DFT results

Task: estimate the G0W0 with the Wannier-Mott model (from r2SCAN) result for GeLi₅Mg₃N₅ (space group P1) (remark: with the binding by the Wannier-Mott model).
Answer: theoretical optical bandgap at the G0W0/BSE level 3.96 eV

Task: estimate the r2SCAN+rVV10 result for O₁₀SSc₂Se₂Zr₅ (space group R3m).
Answer: ΔHf -3.32 eV atom⁻¹

Task: estimate the DD-RSH-CAM with spin-orbit coupling result for Rb3Y2(AsO4)3 (space group C2/c).
Answer: theoretical Eg 8.34 eV

Task: estimate the HSE06 result for Ca2PtRhF8 (space group C2/m).
Answer: theoretical Eg 2.08 eV

Task: estimate the r²SCAN result for C₃IrZn₄ (space group Pc).
Answer: ΔHf -0.09 eV atom⁻¹

Task: estimate the r2SCAN+U result for AlNiO₂ (100) (space group P2₁/m).
Answer: valence band maximum below the vacuum level 4.66 eV

Task: estimate the r2SCAN+rVV10 result for Ga₂MgO₆Ti (space group Pna2₁).
Answer: cell volume per atom 10.4 Å^3/atom

Q: What does r²SCAN give for CuPd2F6 (space group P21/c)?
A: The ΔHf is -1.54 eV atom⁻¹.

Task: estimate the PBEsol result for FeN₄Th₂ (101) (space group I4/mmm).
Answer: γ_surf 1.53 J/m2

Q: What does r²SCAN give for Hf₃N₆W (space group Pna2₁)?
A: The cell volume per atom is 12.5 Å^3/atom.

Q: What does r²SCAN give for AgGaS₂ (silver gallium sulfide) (space group P2/m)?
A: The ΔHf is -0.49 eV atom⁻¹.
In experiments on AgGaS2 (I-42d), the formation enthalpy is -302.8 kJ/mol (298 K, EMF).

Task: estimate the r2SCAN+rVV10 result for Pt2CrO7 (space group Pm) (remark: the magnetic order is undecided).
Answer: maximum local magnetic moment 1.79 μB, net magnetization 0.03 T, Fermi-level spin polarization magnitude 8 % and magnetic energy difference ΔE = E_other − EFM (lowest-energy other order) -3 meV per magnetic atom

Task: estimate the r²SCAN result for CoCrCuH₄Ni (space group I-4m2).
Answer: modulus of elasticity in shear 55 GPa and modulus of elasticity 148 GPa

Task: estimate the r2SCAN+rVV10 result for LiSm₂Te₅Y (space group C2/m).
Answer: D_calc 5.82 g/cc and energy relative to competing phases 17 meV atom⁻¹

Task: estimate the r²SCAN result for GeMg₂Sr (space group Cmcm).
Answer: ΔHf -0.40 eV atom⁻¹

Task: estimate the PBEsol result for FeMo₃ (100) (space group Pm-3n).
Answer: γ_surf 3.27 J/m2

Task: estimate the r2SCAN+U result for MnO₅RhZr (space group P2₁/c).
Answer: ΔHf -2.33 eV atom⁻¹

Q: What does r²SCAN give for BaCu₄O₅ (space group C2/m)?
A: The ΔHf is -1.19 eV atom⁻¹.

Task: estimate the r²SCAN result for NaFeB2O6 (space group C2/c).
Answer: modulus of elasticity in shear 118 GPa and modulus of elasticity 288 GPa

Q: What does r²SCAN give for Ga₂Mn₂Zr (space group I4/mmm)?
A: The maximum local magnetic moment is 3.71 μB, the net magnetization is 0.00 T, the Fermi-level spin polarization magnitude is 0.00 % and the magnetic energy difference ΔE = E_other − EFM (lowest-energy other order) is -40 meV per magnetic atom.

Task: estimate the r²SCAN result for AsPSrZn₂ (space group P3m1).
Answer: cell volume per atom 21.4 Å^3/atom

Q: What does r2SCAN+rVV10 give for Cs₂GaO₄Tl (space group I-4)?
A: The D_calc is 6.46 g/cc, the energy relative to competing phases is 17 meV atom⁻¹ and the cohesive energy Ec is 3.87 eV atom⁻¹.

Task: estimate the r²SCAN result for the (112) surface of CsBO2 (space group I4/mcm).
Answer: γ_surf 0.16 J/m2

Q: What does r²SCAN give for Al₄MnY (111) (space group F-43m)?
A: The γ_surf is 0.82 J/m2.

Q: What does HSE06 give for GeH₇N₃S₂Zn (space group R3)?
A: The ΔHf is -0.40 eV atom⁻¹.

Q: What does r2SCAN+rVV10 give for ZrNSe (space group P21/m)?
A: The modulus of elasticity in shear is 27 GPa and the modulus of elasticity is 67 GPa.

Q: What does r2SCAN+rVV10 give for GaLaMgTe₄ (space group Ama2)?
A: The bulk elastic modulus is 38 GPa.

Task: estimate the r²SCAN result for chalcopyrite magnesium silicon nitride.
Answer: D_calc 3.17 g/cc, energy relative to competing phases 33 meV atom⁻¹ and cohesive energy Ec 5.32 eV atom⁻¹
When MgSiN2 (Pna21) is measured, the density is 3140 kg/m³, or 3.14 g/cm³ (ceramic, 300 K).

Task: estimate the r2SCAN+rVV10 result for Al₂As₄BeGe₂ (space group C2).
Answer: ΔHf -0.36 eV atom⁻¹

Task: estimate the GW (G₀W₀@r2SCAN) result for suredaite (PbS₃Sn) (start: r²SCAN).
Answer: theoretical Eg 1.79 eV
Experiment gives it a band gap of 1.05 eV (orthorhombic).

Q: What does r2SCAN+rVV10 give for Bi₂O₅Ta (space group P-1)?
A: The magnetic moment is 0.00 μB per atom.

Q: What does r2SCAN+U+rVV10 give for AuCrF₇ (space group P-1)?
A: The cell volume per atom is 13.6 Å^3/atom.